When the point defect Mn_{Co} (site 1 of 2) in G-phase Ti6Co7Al16 (1 in 7) is calculated with MACE-MPA-0 (machine-learned potential), the energy of substitution is 1.31 eV.
We ran r2SCAN-L on the point defect Lu_{U} in UV2 (space group Fd-3m, #227) (1 in 8) (remark: doubtful: it includes the strain energy of another functional's geometry) and found that its energy of substitution is 0.62 eV.
When the point defect V_{S}^{0} (site 2 of 3) in ZrSnS3Te (space group P3m1, #156) (24-atom cell) is calculated with OFR2, the density of states N(E) averaged over approximately EF ± 0.4 eV is 0.184 states/eV per atom.
We ran r2SCAN+D3(BJ)-ATM on the (001) Y5SnS4 surface (space group I4/m, #87) (11.2 Å film) and found that its work function is 2.91 eV.
We ran LDA on HfZrTiSe6 (space group Cm) (remark: doubtful: it includes the strain energy of another functional's geometry) and found that its formation enthalpy is -1.30 eV per atom.
When the (010) RuRhPtAl3 surface (space group Amm2, #38) (8.3 Å film) is calculated with mBEEF, the work function is 4.99 eV.
We ran r²SCAN on the point defect Cu_{i}^{0} in Ga3PAsSb (space group P1, #1) (24-atom cell) and found that its computed E_gap (HOMO-LUMO) is 0.000 eV.
We ran PBEsol on the point defect V_{Ru}^{0} (14-fold site) in Ru2RhNi2Al5 (space group P4mm, #99) (40-atom cell) and found that its density of states N(E) averaged over approximately EF ± 0.4 eV is 0.427 states/eV per atom.
We ran PET-OMat-S (machine-learned potential) on ScTa4Fe5 (space group P4/mmm, #123) and found that its bulk modulus is 181 GPa.
We ran PBEsol+DMFT on RuWO5 (space group Pmma, #51) and found that its largest long-lived d-shell local moment in the paramagnetic state is 0.135 μB and its maximum instantaneous local moment of a d shell is 1.501 μB.
When Mg substituting for Na in Na2CS3 (space group C2/c) (1 in 12) is calculated with HSE06 (remark: doubtful: it includes the strain energy of another functional's geometry), the energy of substitution is 0.66 eV.
When the (110) TiRh5Ga4 surface (space group P4/mmm, #123) (8.3 Å film) is calculated with r2SCAN+D3(BJ)-ATM, the surface energy per unit area is 1.81 J m⁻².
When Ti8O15 (space group P-1) is calculated with BLYP (remark: doubtful: it includes the strain energy of another functional's geometry), the formation enthalpy is -3.17 eV per atom. In the lab, it shows a formation enthalpy of -7105 kJ/mol (298 K).
We ran r²SCAN on the point defect Mo_{V} (site 3 of 3) in Ta4V3Rh (space group P4/mmm, #123) (1 in 12) and found that its density of states N(E) averaged over approximately EF ± 0.4 eV is 1.019 states/eV per atom.
When the (11-20) Ag3Cu4 surface (space group R-3m, #166) (4.1 Å film) is calculated with r²SCAN, the mean nearest-neighbour (NN) spacing is 2.531 Å, the height difference between the highest and lowest nuclei in the film is 2.941 Å and the shortest nearest-neighbor distance is 2.327 Å.
We ran DSH on the point defect Cu_{Sr}^{0} in α-Sr2CuB2O6 (44-atom cell) and found that its computed E_gap (HOMO-LUMO) is 6.169 eV, its net magnetic moment of the simulation cell (spin only) is 5 μB and its maximum local spin moment is 0.894 μB.
When WAl5 (space group P6_322, #182) is calculated with HSE06, the density of states N(E) averaged over approximately EF ± 0.4 eV is 0.137 states/eV per atom.
When LaScAl2 (space group P4/mmm, #123) is calculated with r2SCAN+SOC, the density of states N(E) averaged over approximately EF ± 0.2 eV is 0.509 states/eV per atom and the average Fermi velocity is 4.416 10⁵ m/s.
When an atomically thin sheet of YSI (space group Pmmn, #59) (1 layer) is calculated with LDA, the electron affinity (EA) is 4.03 eV.
We ran r²SCAN on the (110) Pd8Zn3P2 surface (space group Cmmm, #65) (13.0 Å film) and found that its mean nearest-neighbour (NN) spacing is 2.439 Å, its height difference between the highest and lowest nuclei in the film is 11.29 Å and its shortest nearest-neighbor distance is 2.328 Å.
We ran r²SCAN on Y substituting for Pt in L12 TiPt3 (space group Pm-3m) (1 in 24) and found that its density of states N(E) averaged over approximately EF ± 0.4 eV is 0.656 states/eV per atom.
We ran rev-vdW-DF2 on the (100) NbWMo4 surface (space group Cmm2, #35) (9.5 Å film) and found that its density of states N(E) averaged over approximately EF ± 0.2 eV is 0.832 states/eV per atom.
When the (001) MnPt3Cu surface (space group Cmcm, #63) (3.9 Å film) is calculated with PBEsol (remark: not the ground state), the density of states N(E) averaged over approximately EF ± 0.2 eV is 1.055 states/eV per atom, the spin polarisation near the Fermi level is 21.64 % and the maximum local spin moment is 3.919 μB.
We ran HSE06 on the (10-10) Ti2Ge surface (space group P-62m, #189) (17.9 Å film) and found that its density of states N(E) averaged over approximately EF ± 0.2 eV is 0.489 states/eV per atom.